scalar-relativistic LDA run on an isolated pair of neutral Ar and Sn atoms, lowest electronic state found, relative to the separate atoms (remark: not checked against measurements) finished: pair potential V(r) at r = 2 Å = 2.864 eV, pair potential V(r) at r = 2.2 Å = 1.099 eV, pair potential V(r) at r = 2.4 Å = 0.299 eV, pair potential V(r) at r = 2.6 Å = -0.040 eV, pair potential V(r) at r = 2.8 Å = -0.160 eV, pair potential V(r) at r = 3 Å = -0.180 eV
scalar-relativistic MP2 run on pair of neutral Pd and Pb atoms in vacuum, state: lowest found, energy reference: free atoms (remark: not checked against measurements) finished: pair potential V(r) at r = 0.7 Å = 1367.3 eV, pair potential V(r) at r = 0.8 Å = 810.5 eV, pair potential V(r) at r = 0.9 Å = 499.5 eV, pair potential V(r) at r = 1 Å = 318.0 eV, pair potential V(r) at r = 1.1 Å = 205.8 eV
scalar-relativistic PBE0 run on an isolated pair of neutral Zn and Sn atoms, lowest electronic state found, relative to the separate atoms (remark: not checked against measurements) finished: pair potential V(r) at r = 1.3 Å = 42.72 eV, pair potential V(r) at r = 1.4 Å = 27.62 eV, pair potential V(r) at r = 1.5 Å = 17.92 eV, pair potential V(r) at r = 1.6 Å = 11.58 eV, pair potential V(r) at r = 1.8 Å = 4.537 eV, pair potential V(r) at r = 2 Å = 1.364 eV
scalar-relativistic CCSD(T) run on pair of neutral Sn and Bi atoms in vacuum, state: lowest found, energy reference: free atoms (remark: not checked against measurements) finished: pair potential V(r) at r = 0.9 Å = 581.8 eV, pair potential V(r) at r = 1 Å = 369.5 eV, pair potential V(r) at r = 1.1 Å = 235.7 eV
scalar-relativistic LDA run on an isolated pair of neutral Cu and Cd atoms, lowest electronic state found, relative to the separate atoms (remark: not checked against measurements) finished: pair potential V(r) at r = 2.2 Å = -0.841 eV, pair potential V(r) at r = 2.4 Å = -1.058 eV
scalar-relativistic Hartree-Fock run on an isolated pair of neutral Cr and Mn atoms, lowest electronic state found, relative to the separate atoms (remark: not checked against measurements) finished: pair potential V(r) at r = 1.1 Å = 40.86 eV, pair potential V(r) at r = 1.2 Å = 27.96 eV, pair potential V(r) at r = 1.3 Å = 20.20 eV, pair potential V(r) at r = 1.4 Å = 14.72 eV, pair potential V(r) at r = 1.5 Å = 10.89 eV, pair potential V(r) at r = 1.6 Å = 8.126 eV
scalar-relativistic r²SCAN run on pair of neutral K and Hf atoms in vacuum, state: lowest found, energy reference: free atoms (remark: not checked against measurements; lacks spin-orbit coupling, which matters here) finished: pair potential V(r) at r = 2.8 Å = -0.127 eV, pair potential V(r) at r = 3 Å = -0.265 eV
scalar-relativistic LDA run on pair of neutral Rh and Xe atoms in vacuum, state: lowest found, energy reference: free atoms (remark: not checked against measurements) finished: pair potential V(r) at r = 0.35 Å = 9025.9 eV, pair potential V(r) at r = 0.4 Å = 6243.7 eV, pair potential V(r) at r = 0.45 Å = 4517.7 eV, pair potential V(r) at r = 0.5 Å = 3354.7 eV, pair potential V(r) at r = 0.6 Å = 1904.0 eV, pair potential V(r) at r = 0.7 Å = 1099.1 eV